Simulation summary

Calculations on a 5-layer stack of BN in Ab Ba Ac Cb Bc stacking (anion positions in capital letters, lowest atomic plane first) with rev-vdW-DF2 with spin-orbit coupling (remark: not checked against measurements) yield a conduction band minimum relative to the vacuum above (at M) of -1.747 eV, a share of the conduction band minimum on layer 1 from the bottom of 1 %, a share of the conduction band minimum on layer 2 from the bottom of 6 %, a share of the conduction band minimum on layer 3 from the bottom of 21 %, a share of the conduction band minimum on layer 4 from the bottom of 46 % and a share of the conduction band minimum on layer 5 from the bottom of 26 %.
Calculations on a 5-layer stack of WSe2 in AbA BcB CbC BcB AbA stacking (sites lettered from the bottom, anions in capitals) with HSE06 on r²SCAN+rVV10 geometries (remark: not checked against measurements) yield a conduction band minimum relative to the vacuum above (at 0.53 of the way from Γ to K) of -3.582 eV, a share of the conduction band minimum on layer 1 from the bottom of 9 %, a share of the conduction band minimum on layer 2 from the bottom of 24 %, a share of the conduction band minimum on layer 3 from the bottom of 35 %, a share of the conduction band minimum on layer 4 from the bottom of 24 % and a share of the conduction band minimum on layer 5 from the bottom of 9 %.
Calculations on a 5-layer stack of MoS2 in AbA BcB CaC BcB CbC stacking (anion positions in capital letters, lowest atomic plane first) with r²SCAN+rVV10 (remark: not checked against measurements) yield a conduction band minimum relative to the vacuum above (at K) of -4.438 eV, a share of the conduction band minimum on layer 1 from the bottom of 100 %, a share of the conduction band minimum on layer 2 from the bottom of 0.00 %, a share of the conduction band minimum on layer 3 from the bottom of 0.00 %, a share of the conduction band minimum on layer 4 from the bottom of 0.00 % and a share of the conduction band minimum on layer 5 from the bottom of 0.00 %.